Computed values

| Formula | Case | Functional | Remark | VBM depth below vacuum [eV] |
|---|---|---|---|---|
| Sb2SeTe2 | sheet, under +0.75% of biaxial strain in its plane | HSE06 | doubtful | 5.76 |